Simulation summary

Task: estimate the r2SCAN on HSE06 geometries result for the complex formed by lithium at the gallium position and hafnium at the gallium position in beta-Ga₂O₃ in C2/m (charge 0, spin 1/2, on the Ga site with 6 O at a mean 2.00 Å and the Ga site with 6 O at a mean 2.00 Å, about C1 symmetry, nucleus: Ga with 4 O at 1.80 to 1.88 Å, 3.3 Å from the atom with the most spin) (remark: the isotropic part lacks core polarization; in a test radical the isotropic part was over 25% off the all-electron value).
Answer: isotropic hyperfine parameter a(⁶⁹Ga) -14.3 MHz and b(⁶⁹Ga) (axial hf term, A∥ = a + 2b) 0.54 MHz

Q: What does ωB97M-V/C-PCM//B3LYP-D4 give for hydrolytic Si–O bond scission by water alone in aqueous SiF₃-OZr(OH)₃ (a molecular model of zirconium silicate) (associative pathway in pure water, 3 extra explicit H2O) (remark: this method missed its lab check; includes the metal's uptake of water; the metal may hold too few waters; forms with a further bridge, which can be much lower, were left out)?
A: The Gibbs free energy of the third intermediate (adduct) relative to the separated reactants at 25 °C is -47.4 kJ/mol, the ΔG(separated reactants → adduct Int4) at 25 °C is -35.4 kJ/mol, the Gibbs energy change from the separated reactants to the fifth transition state (Si–O bond rupture) at 25 °C is -17.9 kJ/mol and the G(product complex) − G(separated reactants) at 25 °C is -51.4 kJ/mol.

Task: estimate the LAK on r2SCAN geometries result for an O atom (bonded to 1 In and 2 Ga; 3.63 Å from the defect) at interstitial H (charge -1; as H on metal; nearest metals Ga at 1.5 Å, Ga at 1.7 Å, Ga at 2.9 Å, In at 3.0 Å and In at 3.3 Å) in amorphous In-Ga oxide (In:Ga = 1:1) (remark: such values missed their lab check; a learned potential made the glass; usually not the lowest form at this charge).
Answer: electric quadrupole coupling constant C_Q of the O-17 nucleus 3.97 MHz

Task: estimate the r2SCAN-D4/SMD//B3LYP-D4 result for the aqueous cleavage of the Si-O bond of SiH3-OH by acid hydrolysis with H3O⁺ (3 further explicit waters, etchant at 1 mol/L, associative path) (remark: this method missed its lab check; probably too high, as the hydronium must stay beside the bond).
Answer: ΔG‡ at 25 °C (maximum rise in G from the reactants or any prior minimum) 47.8 kJ/mol and log10 of the pseudo-first-order Eyring rate constant per bond in s⁻¹ at 25 °C and 1 mol/L etchant 4.4

Task: estimate the rev-vdW-DF2 result for an ordered monolayer of the thiol C12H23F3S (R-SH → RS* + H*, R = 12,12,12-trifluorododecyl, H* on a surface anion) on clean (101̄0) facet of GaN (packing density 3.04 molecules/nm², 1 per supercell) (remark: this kind of calculation missed its lab check; such changes were mostly too negative).
Answer: work function change upon coating (vacuum level shift, no band bending) 0.64 eV

Q: What does BEEF-vdW on rev-vdW-DF2 geometries give for an ordered monolayer of the carboxylic acid C12H25NO2 (R-COOH → RCOO* + H*, R = 11-aminoundecyl, H* on a surface anion) on clean monoclinic HfO₂(1̄11) (packing density 4.58 molecules/nm², 2 per supercell) (remark: not checked against measurements)?
A: The per-molecule reaction energy ΔEr (from the uncoated surface and gaseous reactant, ΔEr < 0 favorable) is -2.27 eV.

Q: What does r2SCAN+rVV10 give for the reaction OH* + H2O2 → OOH* + H2O (surface group's replacement) on OH-terminated amorphous InGaZnO₄ (6.9 OH nm⁻²) (in-plane supercell area of 1.16 nm²) (remark: not checked against measurements; one patch of a glass that a learned potential made)?
A: The reactant Ead (negative for exothermic adsorption) is -1.37 eV, the overall reaction energy ΔE (isolated reactants → isolated products) is 0.01 eV, the E(separated products) − E(separated reactants) at the best site found is -0.25 eV, the reaction energy ΔEr before product desorption, referenced to the separated reactants is -1.01 eV and the desorption energy E_des of the gaseous product is 1.02 eV.

Q: What does r2SCAN ΔSCF on r2SCAN+rVV10 geometries give for a Hf atom (in C6H16HfN2; bonded to 2 N, and to 3 O of the surface) of the adsorbed product of the step O-H* + O-Hf(NEtMe)3* → (O)2Hf(NEtMe)2* + HNEtMe (earlier: Hf(NEtMe)4 binds at O-H and loses NEtMe as HNEtMe) on hydroxylated monoclinic ZrO₂(001) surface (7.5 bridging OH/nm²) (adsorption density 0.93 nm⁻²) (remark: not checked against measurements; the product may have lower forms; less sure for a transition metal in a compound)?
A: The Hf 4f7/2 XPS chemical shift vs. Hf bonded to 4 N in TEMAHf vapor is 0.53 eV, the ΔBE_initial(Hf 4f7/2) vs. Hf bonded to 4 N in gaseous Hf(NEtMe)4 is 1.31 eV and the ΔBE_FS of Hf 4f7/2 relative to Hf bonded to 4 N in gaseous Hf(NEtMe)4 is -0.78 eV.

Task: estimate the r2SCAN on HSE06 geometries result for Y on Hf's site next to interstitial H in HfSiO4 in I41/amd (charge +1, spin 1/2, about C1 symmetry, nucleus: Y with 8 O at 2.14 to 2.63 Å and 1 H at 2.62 Å, part of the defect, 2.63 Å from the atom with the most spin).
Answer: Voronoi atomic spin population ρ 0.001 electrons

Q: What does DFT-PBEsol give for titanium diffusion along the CSL heterointerface of Ir(111) and O-terminated low-quartz SiO₂(0001) (13:4 supercell match, relative rotation 13.9°, with the strain (-0.4% and -0.4%) applied to SiO₂) (remark: the same calculation in r2SCAN missed its lab check; an idealized interface)?
A: The activation energy for migration of the Ti–vacancy pair on Ir sites along [1̄01] is 2.81 eV, the activation energy for migration of the Ti–vacancy pair on Ir sites along [12̄1] is 2.81 eV, the Em^[1̄01] (Ti interstitial/interstitialcy) is 1.96 eV and the Em^[12̄1] (Ti interstitial/interstitialcy) is 1.96 eV.

Task: estimate the r2SCAN on HSE06 geometries result for the complex formed by silicon at the aluminum position and nitrogen at the oxygen position in theta-Al₂O₃ (charge +1, spin 1/2, on the Al site with 4 O at a mean 1.77 Å and the O site with 3 Al at a mean 1.79 Å, about C1 symmetry, nucleus: O with 3 Al at 1.77 to 1.88 Å, 2.58 Å from the atom with the most spin).
Answer: electric quadrupole interaction constant eQV_zz/h of O-17 2.55 MHz and Voronoi atomic spin population ρ 0.074 electrons

Task: estimate the rev-vdW-DF2 result for an ordered monolayer of the sulfonic acid C4H10O3S (R-SO3H → RSO3* + H*, R = butyl, H* on a surface anion) on uncovered (101̄0) surface of hexagonal wurtzite-type ZnO (packing density 2.98 molecules/nm², 1 per supercell).
Answer: count of tail torsion angles in the gauche state 0 per cell, ⟨N_bonds⟩ (molecule–surface) 2 per molecule and average length of the bonds between the molecule's oxygen and surface zinc 2.01 Å